Calculated properties

Q: What does r²SCAN give for a freestanding (111) thin film (t = 0.66 nm) of rhodium metal (space group Fm-3m) (3 atomic layers thick, top surface covered by an ordered fluorine overlayer at 8 atoms nm⁻², T = 300 K, current ∥ [10-1], from atomic-sphere projections)?
A: The fraction of the ballistic conductance carried by the adsorbed F atoms is 1.4 %, the relative contribution of atomic layer 1 from the top to the ballistic conductance is 34.0 %, the relative contribution of atomic layer 2 from the top to the ballistic conductance is 33.4 % and the relative contribution of atomic layer 3 from the top to the ballistic conductance is 31.3 %.